vdW-DF-C09 run on KRb2Ag3O6 (P2/m, monoclinic) finished: energy of mixing from RbAgO2 and KAgO2 in the Pmmm structure = 2.554 meV/atom